DFT results

Compound  Symmetry  Functional  Electronic density of states at the Fermi level N(EF) [per eV per atom]
Rh2NiMgN  P4/mmm, No. 123  r²SCAN  0.61